We ran r2SCAN+rVV10 on one Pb atom on a free-standing GaS monolayer missing one S atom from its upper face (where it lands from above) and found that its Bader charge of Pb is 0.25 e, its Hirshfeld moment on Pb is 0.77 μ_B, its total spin moment of the cell is 2 μ_B and its nearest-neighbour Pb–Ga distance is 2.90 Å. When an interstitial Pb atom in amorphous hydrogenated silicon nitride, a-SiN:H, containing 20 at.% H (charge +3, mean over cells' lowest sites) is calculated with r²SCAN (remark: the glass is a bond-switching model; charge or spin leaves the guest in some cells; the guest binds to a flaw of the glass in some cells), the Bader charge of Pb is 1.10 e and the total spin moment of the cell is 1 μ_B. When single Pb atom on freestanding 1H-WSe₂ monolayer with two adjacent Se vacancies in the top Se layer (where it lands from above) is calculated with r2SCAN+rVV10, the Bader charge of Pb is 0.39 e, the Hirshfeld moment on Pb is 0.00 μ_B, the total spin moment of the cell is 0.0 μ_B and the nearest-neighbour Pb–W distance is 3.00 Å.